rhombohedral Ge3 S5 Se1 (R3)
functional: vdW-DF2
calculated minimum direct energy gap: 0.399 eV

orthorhombic Cu2 Ge1 O3 (Imm2)
functional: HISS
remark: doubtful
calculated minimum direct energy gap: 2.272 eV

orthorhombic Al1 As3 B2 (Imm2)
functional: r2SCAN+D4
calculated minimum direct energy gap: 1.160 eV

trigonal O8 Rb1 S2 Sc1 (P-3m1)
functional: PBE0-1/3+SOC
calculated minimum direct energy gap: 7.968 eV